[r²SCAN] L12 Ni3Ge: net magnetization = 0.0 μB/atom
[HSE06+SOC] CdTe/CdSeTe (Te content 43.75%) heterojunction, (110) orientation, at the in-plane lattice constant of CdTe: conduction band step from the first layer to the second layer = -0.595 eV, valence band step from the second layer to the first layer = 0.201 eV, computed energy gap of the first layer = 1.27 eV, computed energy gap of the second layer = 0.873 eV
[r²SCAN] Mg3Ba on amorphous HfSiO4 (remark: a learned potential made the glass): Φm,vac (separated metal slab) = 2.22 eV
[r2SCAN+rVV10 with HSE06 band edges] MoC(10-10) (P-6m2)/MgO(100) (Fm-3m) interface (remark: this method failed a lab check: a barrier's change between two metals on one substrate): Ec − EF at the interface = 4.17 eV, EF − Ev at the interface = 2.53 eV
[r2SCAN+rVV10 with HSE06 band edges] SrF2(110) (Fm-3m)/WS2(0001) (P63/mmc) heterojunction, coincidence cell 2: valence band step from the substrate to the film = -3.21 eV, conduction band step from the substrate to the film = 4.36 eV
[HSE06+SOC] GaAs0.75Sb0.25/In0.4375Al0.5625As on In0.375Al0.625As(001): conduction band step from the first layer to the second layer = 0.276 eV, valence band step from the second layer to the first layer = 0.585 eV, computed energy gap of the first layer = 0.742 eV, computed energy gap of the second layer = 1.60 eV
[r2SCAN+rVV10] Ti5Si3(0001) (P63/mcm)/LiO(10-10) (P63/mmc) stack: shortest film–substrate distance = 1.75 angstrom, potential step due to the interface dipole = 1.15 eV
[r²SCAN] Ta4CuNa7Sb4O24 (P-4): bulk elastic modulus = 160 GPa
[r2SCAN+rVV10 with HSE06 band edges] NaCl(100) (Fm-3m)/SrSe(100) (Fm-3m) heterojunction: valence band step from the substrate to the film = -3.11 eV, conduction band step from the substrate to the film = 0.638 eV
[r2SCAN+rVV10] F-43m AlP(110) on F-43m ZnS(110): work of separation = 1.89 J/m2, shortest film–substrate distance = 2.31 angstrom, potential step due to the interface dipole = 0.124 eV
[r2SCAN+rVV10] In(001) (I4/mmm)/ZnGa2S4(100) (I-4) stack: shortest film–substrate distance = 2.63 angstrom, potential step due to the interface dipole = -1.38 eV
[r2SCAN+rVV10] InSb(100) (F-43m)/BaHBr(001) (P4/nmm) stack: work of separation = 0.456 J/m2, shortest film–substrate distance = 3.18 angstrom, potential step due to the interface dipole = 0.119 eV
[r2SCAN with HSE06 band edges] TaB2/In2AsP(110) interface (remark: this method failed a lab check: a barrier's change between two contacts on one III–V crystal; this method failed a lab check: a barrier's change between two nitrides or other such compounds on Si or Ge): Ec − EF at the interface = 0.146 eV, EF − Ev at the interface = 0.604 eV
[r2SCAN+rVV10 with HSE06 band edges] P-3m1 SnS2(0001) on P42/mnm GeO2(110): valence band step from the substrate to the film = 1.99 eV, conduction band step from the substrate to the film = 0.526 eV
[r2SCAN+rVV10] Fm-3m ThSe(100) on F-43m BP(100), fit 2: shortest film–substrate distance = 2.60 angstrom
[r2SCAN+rVV10 with HSE06 band edges] Al2O3(0001) (R-3c)/Y6WO12(10-11) (R-3) heterojunction: valence band step from the substrate to the film = -1.41 eV, conduction band step from the substrate to the film = 2.37 eV
[r2SCAN+rVV10] K2SnCl6(100) (Fm-3m)/AlGaN2(010) (Pmc21) [wurtzite (10-10)] stack: work of separation = 0.470 J/m2, shortest film–substrate distance = 2.47 angstrom, potential step due to the interface dipole = -2.33 eV
[r²SCAN] Be2RuNi2Tm(100) slab (Cmmm), no spin: E_vac − EF = 4.1 eV
[r2SCAN+rVV10] MgS(100) (Fm-3m)/CdP2(100) (Pna21) stack: work of separation = 0.557 J/m2, shortest film–substrate distance = 2.72 angstrom, potential step due to the interface dipole = -0.318 eV
[r2SCAN+rVV10 with HSE06 band edges] NaCl(100) (Fm-3m)/ZnAl2Te4(100) (I-4) heterojunction: valence band step from the substrate to the film = -1.42 eV, conduction band step from the substrate to the film = 3.07 eV
[r2SCAN+rVV10] Fm-3m CaS(100) on Fm-3m MgSe(100), fit 2: work of separation = 0.332 J/m2, shortest film–substrate distance = 2.59 angstrom, potential step due to the interface dipole = -0.623 eV
[r2SCAN+rVV10] Ni3P(110) (I-4)/MgO(100) (Fm-3m) stack (remark: this method failed a lab check: work of separation): work of separation = 1.07 J/m2
[r2SCAN+rVV10] W(110) (Im-3m)/TaAs2(20-1) (C2/m) stack: work of separation = 3.53 J/m2, shortest film–substrate distance = 2.45 angstrom, ΔΦ (film relative to the substrate) = -0.211 eV
[r2SCAN+rVV10] Al2Si3C4O (P21): formation energy = -0.7 eV per atom